Computed values

Task: estimate the PBE0-D3(BJ)/SMD//B3LYP-D4 result for the cluster-model (Si10, H-capped, (100)-like) edge SiH2-Si bond under oxidation by H2O2 with HF in aqueous solution (3 more explicit waters, c(etchant) = 1 mol/L, etchant preassembled, oxidation in one step) (remark: this method missed its lab check).
Answer: G(reactant complex) − G(separated reactants) at 25 °C 29.1 kJ/mol, ΔG_TS relative to separated reactants, 2 Si-O bond formations, Si-Si scission, O-O scission and transfer of 4 H, 25 °C 112.1 kJ/mol and G(product complex) − G(separated reactants) at 25 °C -422.8 kJ/mol

Task: estimate the r2SCAN+rVV10 result for polar orthorhombic (Pca21) ZrO2 with Sn on 6.25% of the cation sites (clamped to the polar phase's (111) plane at -2% biaxial strain, in its own lowest orientation, one quasi-random Zr30Sn2O64 cell).
Answer: volume per cation 33.08 Å^3 and (σ_xx + σ_yy)/2 with z along the plane normal, tensile positive -8.2 GPa

Q: What does BEEF-vdW on rescaled rev-vdW-DF2 geometries give for In substituting for one Ru atom in the first layer of the Ru(10-11) surface (remark: the same calculation in rev-vdW-DF2 missed its lab check on pure metals)?
A: The substitutional impurity formation energy (μ_In set by gaseous InH3 minus 3/2 H2, μ_Ru by bulk solid Ru) is -3.37 eV and the segregation energy ΔE_seg referenced to a like site 4.4 Å beneath the surface (negative values favour this site) is -2.39 eV.

Q: What does DD-PBE0 on HSE06 geometries give for F_O–V_Mg in MgO (q = 0, S = 1/2, near-C4v symmetry) (remark: HSE06, which gave the structure, may spread the hole too far)?
A: The net unpaired spin on all fluorine atoms combined is 0.00 electrons, the net unpaired spin on all magnesium atoms combined is -0.01 electrons and the net unpaired spin on all oxygen atoms combined is 1.01 electrons.

Task: estimate the r2SCAN result for Be on In's site next to P on In's site in zinc-blende InP in F-43m (charge 0, Cs symmetry, local vibrational mode: the 7th highest of 13 found about its light atoms, mostly of atoms other than the defect's Be and P, in a phonon gap) (remark: further local modes may be missing).
Answer: modal kinetic energy fraction (one P at 2.31 Å from the defect P) 0.37, fraction of the mode's kinetic energy on one P atom 2.28 Å from the defect P (larger fraction of 2 such atoms) 0.17, mode localisation by kinetic energy fraction on the more weakly participating of 2 P neighbours 2.28 Å from the defect's P 0.14, mode KE fraction on one P (2.27 Å from defect Be) 0.10 and modal kinetic energy fraction (one P at 2.71 Å from the defect P) 0.03

Task: estimate the r2SCAN result for the C interstitial near the Al2O3/4H-SiC(0001) interface (1.1 Å deep in a-Al2O3 on Si-face 4H-SiC (0001), interface 1, bonded to 1 Al and 2 O in charge state +2, to 3 Al and 1 O in charge state -2) (remark: one site in one model; shallow levels aren't counted; includes a wider rearrangement of the stack; the defect moves or rebonds away from this site; its depth differs with its charge).
Answer: q(E_F = E_VBM), 4H-SiC 2 e and stable charge state at the CBM of 4H-SiC -2 e

Task: estimate the HISS result for Li on Zn's site next to Li on Zn's site in InGaZnO4 in P2/m (with its cations ordered, net spin 0 μB at charge 0 and 1 μB at charge -1, in a metastable form at charge -1) (remark: one vibration describes it poorly; such values missed their lab check).
Answer: ħω_eff, charge state q = 0, along the 0/-1 configuration coordinate 79 meV and ħω_eff, charge state q = -1, along the 0/-1 configuration coordinate 44 meV

Task: estimate the RPBE at r2SCAN's lattice result for a phosphorus atom occupying a silicon lattice site complexed with a vanadium atom occupying a silicon lattice site in 4H-SiC in P6_3mc (4H, q = 0, C1 defect symmetry).
Answer: interatomic distance d_P–C from the defect P, averaged over 3 adjacent C atoms 1.808 angstrom

Task: estimate the PBE0-D4//rev-vdW-DF2 result for gaseous Cd2Br4 in the saturated vapor over solid CdBr2 (layered structure, space group P63mc, 2 formula units per primitive cell) (remark: the same calculation in rev-vdW-DF2 missed its lab check on differences between like compounds; melting and decomposition are ignored).
Answer: mole fraction in the saturated vapor at a total pressure of 1 Torr 0.0044

Task: estimate the r2SCAN+rVV10 result for the etch step *ZrF4 + HCl(g) → *ZrF4-Cl + H (on 1 O), where Cl is shared with Zr (HCl splitting its H-Cl bond) on fluorinated monoclinic ZrO2(-111), with 18.0 F per nm² (at a site with one Zr that starts bonded to O at 1.97, O at 1.99, O at 2.24, F at 2.02, F at 2.07, F at 2.16 and F at 2.36 Å, 1.33 nm² cell) (remark: not checked against measurements; a lower path may exist; the product is barely a minimum; the saddle may be that of another motion; the surface is metastable, as it has a lower form).
Answer: reverse barrier height 0.01 eV

Task: estimate the RPBE result for Rh-site Ag at the [1-10] symmetric tilt Σ3 (111) grain boundary in CsCl-type RhAl (areal solute density 1/0.61 nm⁻²) (remark: not checked against measurements; the fracture surfaces are metastable).
Answer: Rice-Wang strengthening energy per solute atom (positive = strengthening, negative = embrittling), solute in its most stable site on either fracture surface -1.46 eV

Task: estimate the HSE06 result for Rh_Ti in rutile TiO2 in P4_2/mnm (net spin moment of 2 μB for the +1 charge state and 1 μB for the 0, metastable (not ground-state) structure at +1 and 0) (remark: depends on the cell's size; the host also self-traps holes; such energies were too low in their lab check).
Answer: vertical luminescence energy for valence-band hole capture, initial defect charge 0 0.12 eV and vertical optical transition energy for hole ionization at q = +1 1.54 eV

Task: estimate the LC-ωPBE-D3(BJ)/SMD//B3LYP-D4 with no outer waters result for the aqueous half-reaction [GeCl(OH)4]⁻ + 2 H⁺ + 2 e⁻ ⇌ [GeCl(OH)2]⁻ + 2 H2O (remark: the same calculation in ωB97M-V/SMD missed its lab check; the method's mean absolute error on like measurements is 0.44 V).
Answer: standard reduction potential on the SHE scale -0.21 V

Q: What does r2SCAN+rVV10 give for an isolated slab with 6 metal-atom layers built from bulk P21/c ZrO2 in the (001) orientation (2×1 cell, bare, 1 Ce_Zr per 54 Å² cell, dopants in the middle layers) (remark: not checked against measurements; the k-mesh can miss a band edge)?
A: The surface ionization potential on the side where the vacuum level lies higher is 8.15 eV, the ionization potential (IP) at the face with the lower vacuum level is 8.06 eV, the electron affinity (EA) at the higher-vacuum-level face is 5.99 eV, the electron affinity of the surface with the lower vacuum level is 5.90 eV and the theoretical E_g (counting any surface states) is 2.16 eV.

Q: What does HSE06 give for the B_Si–H complex near the Si(001)/Si3N4 interface (at a depth of 3.8 Å in the Si from interface 1) (remark: one site in one model; not checked against measurements)?
A: The passivation energy E_pass vs. molecular H2 (E_F = E_v + E_g/2 of Si, exothermic if negative) is -0.06 eV.

Q: What does rev-vdW-DF2 give for cyclo[C(CH3)(O)CHCCCH] adsorbed on Rh(100) (remark: this method missed its lab check)?
A: The E_f [CH4(g)/H2O(g)/H2(g) reference] is 6.16 eV.

Q: What does ωB97M-V/C-PCM//B3LYP-D4 give for HF-facilitated water attack on cluster-modeled SiO2 (SiF3-OSiH3) with Si-O bond rupture in an aqueous medium (microsolvated by 3 extra waters, 1 mol/L etchant, associative route) (remark: this method missed its lab check; another of the molecules may react from a side branch more easily)?
A: The ΔG‡(25 °C, largest rise from reactants or any earlier minimum) is 54.0 kJ/mol.

Q: What does r2SCAN with HSE06 band edges give for Ti_i in cubic ordered AlSb0.125As0.875 in F-43m (atomically ordered alloy) (remark: a lower state may be missing; a further charge may be stable)?
A: The q_max (stable charge states) is 2 e and the lowest value of q among the stable charge states is 0.00 e.

Q: What does optB88-vdW//rev-vdW-DF2 give for Ni(CO)4 adsorbed on Ni-precovered (15.6 nm⁻²) Si-terminated NiSi2(111) (surface cell area 1.15 nm²) (remark: the same calculation in rev-vdW-DF2 missed its lab check on clean surfaces; an adsorbed state may be short-lived; it may split as it lands)?
A: The adsorbate binding energy (negative = attractive) is -1.14 eV.

Q: What does rev-vdW-DF2 give for the reaction OCCH2CC(O)O* → CH2CC(O)O* + CO* on Ir(100)?
A: The stretched C–C distance of the dissociating bond in the transition state is 2.06 angstrom, the imaginary frequency of the transition state (magnitude, rigid slab) is 509 cm⁻¹, the transition-state net Bader charge of the adsorbate is -0.83 e and the change in forward activation energy on including zero-point energy is -0.08 eV.

Q: What does rev-vdW-DF2 give for the reaction HfCpCl3(g) + 5/9 Si3H8(g) → HfSi(s) + 5/9 CpH(g) + 2/3 SiCl2(g) + 10/9 C2H4(g) + 5/3 HCl(g) (remark: this method missed its lab check, putting depositions too far uphill)?
A: The ΔE_rxn (electronic) is 3.47 eV, the ΔG at 200 °C with each gas at 1 bar is 2.01 eV, the ΔG at 300 °C with each gas at 1 bar is 1.69 eV and the ΔG at 400 °C with each gas at 1 bar is 1.39 eV.

Task: estimate the RPBE result for diffusion of the Ni vacancy along the coincidence interface of NiAl(110) with N-terminated wurtzite AlN(000-1) (8:11 heterointerface supercell, azimuthal angle 12.4°, misfit strain of 3.7% and -2.7% accommodated in AlN) (remark: the same calculation in r2SCAN missed its lab check; an idealized interface).
Answer: defect segregation energy, E_seg, from the NiAl bulk to the boundary (negative for attraction) -1.17 eV

Q: What does HSE06 give for Ti_Ga–H_i in β-Ga2O3 (charge +1, spin 1/2, on the Ga site with 6 O at a mean 2.00 Å, about C1 symmetry, nucleus: Ti with 6 O at 1.95 to 2.21 Å, part of the defect and with the most spin) (remark: not checked against measurements)?
A: The quadrupole coupling constant eQV_zz/h for titanium-47 is -32.6 MHz and the quadrupolar asymmetry parameter η_Q is 0.52.

Task: estimate the r2SCAN result for an O atom (bonded to 3 Ga; 3.60 Å from the defect) at an O vacancy holding two H (charge 0; as two H on metals; the missing O was bonded to 3 Ga; nearest metals Ga at 1.7 Å, Ga at 1.9 Å, Ga at 2.0 Å, Ga at 3.2 Å and Zn at 3.2 Å) in amorphous ternary oxide containing gallium and zinc in a mole ratio of 5 to 1 (remark: not checked against measurements; a learned potential made the glass; includes a lasting rearrangement of the glass; with the core hole its sign may differ).
Answer: initial-state contribution to the O 1s binding energy shift from the average over O atoms in the defect-free film 0.21 eV and defect-induced initial-state shift in the O 1s binding energy of the same atom -0.51 eV

Task: estimate the r2SCAN+rVV10//rev-vdW-DF2 result for the reaction PH* → H* + P* on Al/Cu-terminated θ-CuAl2(101) (remark: the same calculation in rev-vdW-DF2 missed its lab check).
Answer: forward barrier E_a,fwd, referenced to the adsorbed reactant 0.43 eV

Task: estimate the HSE06//r2SCAN+rVV10 result for initially bare Si(111), with adatoms and rest atoms (2×2), after adsorbing 15.6 Br per nm² (1.53 nm² cell) (remark: a rebuilt layer, which a real surface needn't reach; r2SCAN+rVV10 missed its lab check on level shifts).
Answer: surface-modification-induced change in vacuum level relative to the electrostatic potential at the slab center 1.09 eV

Q: What does r2SCAN give for Ca migration by the vacancy mechanism in Ta2N in P-31m (on Ta's site, paired with a vacancy of Ta) (remark: not checked against measurements; activation energies built on it missed their lab check)?
A: The migration energy in the (001) plane is 3.90 eV, the upper-bound activation energy for migration in three dimensions is 4.45 eV and the maximum saddle-point energy of the dopant-moving jumps, with the lowest dopant–vacancy pair as zero is 2.07 eV.

Q: What does PW6B95-D3(BJ)//ωB97X-D3(BJ) give for the gas-phase formation of WOClF3 and SiCl3F from WOF4 and SiCl4 via ligand exchange (remark: not checked against measurements; part of the path wasn't followed, so the barrier may be higher)?
A: The ΔH‡ (298 K, singlet, vs. separated reactants) is 65.9 kJ/mol.

Q: What does optB88-vdW//rev-vdW-DF2 give for CH3Br adsorbed on Mo/Si-terminated tetragonal MoSi2(110) (remark: the same calculation in rev-vdW-DF2 missed its lab check on binding energies)?
A: The Gibbs adsorption energy within the harmonic approximation at 200 °C and 10 Pa is 0.26 eV, the Gibbs adsorption energy within the harmonic approximation at 300 °C and 10 Pa is 0.48 eV and the Gibbs adsorption energy within the harmonic approximation at 400 °C and 10 Pa is 0.70 eV.

Q: What does HSE06 give for As_Sn in inverse spinel Zn2SnO4 in P4_122?
A: The distance between As and its nearest neighbor O in the +1 charge state is 1.82 angstrom and the As off-site displacement, q = +1 is 0.03 angstrom.

Task: estimate the PBEsol result for random substitution of scandium by titanium in cubic Al3Sc in Pm-3m (23% of Sc sites, equivalent to 5.8 per 100 total lattice sites).
Answer: typical nearest-neighbour Ti–Ti separation 4.05 angstrom, typical distance d(Ti–Sc) to the closest Sc atom 4.03 angstrom, typical distance d(Ti–Al) to the closest Al atom 2.81 angstrom, typical nearest-neighbour Sc–Sc separation 4.02 angstrom, typical distance d(Sc–Al) to the closest Al atom 2.85 angstrom and typical nearest-neighbour Al–Al separation 2.83 angstrom

Task: estimate the r2SCAN + Landauer transport result for the Σ5 (210)[001] symmetric tilt GB in CsCl-type RuAl with Ni on Ru sites (boundary loaded with 2.51 solute atoms per nm²) (remark: this method missed its lab check on pure metals' clean boundaries; the solute hardly binds there; the solute's site lies off the boundary plane; may not be converged).
Answer: increase in resistance-area product over the clean boundary 0.37 fΩ m², areal resistance 2.18 fΩ m², mean electron reflection probability 74.4 % and G/A (Landauer) 0.3418 ×10¹⁵ S/m²